Computed values

* the reaction Rh(cod)(Cp)* + O* → Rh(cyclo[CH2CH2CHCHCH2CHCHCH])(Cp)* + OH* on Rh(111) precovered with 5.1 O per nm², 1.57 nm² cell, cod: 1,5-cyclooctadiene: RPBE//rev-vdW-DF2 (remark: the clean surface's cell may differ in width; it binds differently on the clean surface) energy of the transition state less that on the clean surface, both relative to the gas 0.32 eV
* reaction Ru(acac)2(CO)2* → Ru(CH3C(O)CHC(CH2)O)(acac)(CO)2* + H* on Ru(0001) precovered with 1.9 acac per nm², 1.59 nm² cell, acac: acetylacetonate: RPBE//rev-vdW-DF2 energy of the transition state less that on the clean surface, both relative to the gas 1.85 eV
* the reaction Ir(MeCp)(cod)* → Ir(cyclo[CCH2CH2CHCHCH2CH2CH])(MeCp)* + H* on Ir(111) precovered with 1.2 (MeCp) per nm², 1.61 nm² cell, cod: 1,5-cyclooctadiene: optB88-vdW//rev-vdW-DF2 (remark: the same calculation in rev-vdW-DF2 missed its lab check on clean surfaces' barriers; the barrier may be too high, as the path starts above the reactants' lowest state; it binds differently on the clean surface; the clean surface's value is doubtful) energy of the transition state less that on the clean surface, both relative to the gas 0.50 eV
* reaction HCOOH* → HCO* + OH* on Mo(110) precovered with 1.7 PhEt per nm², 1.75 nm² cell, PhEt: ethylbenzene: optB88-vdW//rev-vdW-DF2 (remark: the same calculation in rev-vdW-DF2 missed its lab check on clean surfaces' barriers; the search may have missed a lower arrangement of the layer; the clean surface's cell may differ in width) energy of the transition state less that on the clean surface, both relative to the gas 0.11 eV
* reaction Cu(hfac)2* → Cu(hfac)* + hfac* on Al-terminated θ-CuAl2(001) precovered with 3.8 CH3 per nm², 1.83 nm² cell, hfac: hexafluoroacetylacetonate: rev-vdW-DF2 (remark: this method missed its lab check on clean surfaces' barriers; the saddle has no imaginary mode on a rigid slab; the surface itself rearranges; the search may have missed a lower arrangement of the layer; it binds differently on the clean surface) energy of the transition state less that on the clean surface, both relative to the gas 0.25 eV
* reaction Mo((CH3)3CN)2(N(CH3)2)2* → Mo((CH3)3CN)(N(CH3)2)2* + (CH3)3CN* on Si-terminated tetragonal MoSi2(112) precovered with 15.7 Si per nm², 1.65 nm² cell: r²SCAN+rVV10//rev-vdW-DF2 (remark: the same calculation in rev-vdW-DF2 missed its lab check on clean surfaces' barriers; the surface itself rearranges; the layer rearranges into a lower form than its reference; the search may have missed a lower arrangement of the layer; the layer is metastable; the clean surface was searched harder than the layer; only an estimate, as no saddle converged; it binds differently on the clean surface; the clean surface's value is doubtful) energy of the transition state less that on the clean surface, both relative to the gas -0.17 eV
* reaction Ni(CH2CHCH2)(Cp)* → Ni(CH2CHCH2)* + (Cp)* on Ni/Si-terminated NiSi(111) precovered with 13.0 Si per nm², 1.16 nm² cell: rev-vdW-DF2 (remark: this method missed its lab check on clean surfaces' barriers; the clean surface was searched harder than the layer; DFT didn't follow the whole path; it binds differently on the clean surface; the clean surface's value is doubtful) energy of the transition state less that on the clean surface, both relative to the gas 1.68 eV
* reaction AlH(CH3)2* → AlH(CH3)* + CH3* on Al/Ni-terminated NiAl(110) precovered with 8.5 CO per nm², 0.94 nm² cell: r²SCAN+rVV10//rev-vdW-DF2 (remark: the same calculation in rev-vdW-DF2 missed its lab check on clean surfaces' barriers; it binds differently on the clean surface) energy of the transition state less that on the clean surface, both relative to the gas 1.30 eV